Computed values

Formula	Symmetry	Theory	Electron effective mass [mₑ]
rhombohedral Cd$_{2}$InGa$_{3}$O$_{8}$	R-3m	GGA-PBEsol	0.18